Computed values

1. chalcopyrite BeSiAs2, chromium-on-beryllium substitution (Cr_Be): r2SCAN with HSE06 band edges PL band width W(300 K) for electron capture by the +1 state 0.19 eV
2. pyrite-type MgTe2 (space group Pa-3), O on Te's site: r2SCAN+rVV10 with HSE06 band edges PL band width W(300 K) for electron capture by the -1 state 0.33 eV